DFT-PBEsol predicts that rock-salt lanthanum monotelluride (remark: without LO-TO splitting) has a highest optical phonon frequency at Γ of 156 cm-1.

Measurements on Mg (P63/mmc) find a highest zone-centre phonon of 7.23 THz, or 241 cm⁻¹ (hcp, 290 K, Γ3+ mode, from force-constant fit to measured phonon data). DFT (LDA) predicts that hcp magnesium (remark: without LO-TO splitting) has a highest optical phonon frequency at Γ of 266 cm-1.

PET-OMAD-S (machine-learned potential) gives ordered Sn0.25Si0.75 [#115] (remark: without LO-TO splitting) a highest optical phonon frequency at Γ of 453 cm-1.

DFT (r2SCAN) predicts that NiAs-type magnesium telluride (remark: without LO-TO splitting) has a highest optical phonon frequency at Γ of 307 cm-1.

PBE+D3(BJ) gives TiPBr [#156] (-1.5% biaxial strain in the (0001) plane) (remark: without LO-TO splitting) a highest optical phonon frequency at Γ of 400 cm-1.

DFT-PBEsol predicts that In4Se3S [Pm-3m] (+3% uniaxial strain along [111]) (remark: without LO-TO splitting) has a highest optical phonon frequency at Γ of 154 cm-1.

DFT-PBEsol gives AlBN2 [#115] (+2% biaxial strain in the (110) plane, other dimensions held) (remark: without LO-TO splitting) a highest optical phonon frequency at Γ of 907 cm-1.

DFT (r2SCAN) gives Hf2CN [#164] (remark: without LO-TO splitting) a highest optical phonon frequency at Γ of 720 cm-1.

MACE-MPA-0 (machine-learned potential) gives HfZr2S6 [#71] (remark: without LO-TO splitting) a highest optical phonon frequency at Γ of 265 cm-1.

PET-OMat-S (machine-learned potential) predicts that LaPb2 [#191] (remark: without LO-TO splitting) has a highest optical phonon frequency at Γ of 86 cm-1.

DFT-PBEsol predicts that Ge2N2O [#44] (remark: without LO-TO splitting) has a highest optical phonon frequency at Γ of 874 cm-1.

DFT (LDA) predicts that W2MoSi6 [C222] (-3.6% biaxial strain in the (010) plane, other dimensions held) (remark: without LO-TO splitting) has a highest optical phonon frequency at Γ of 489 cm-1.